Simulation summary

At the DFT-r2SCAN level, Y3IrPdAl2Sn2 (Amm2) shows an absorption cross section per unit volume of a small sphere in water from 400 to 700 nm of 14 μm²/μm³ and an absorption cross section per unit volume of a small sphere in water from 700 to 1350 nm of 6.1 μm²/μm³.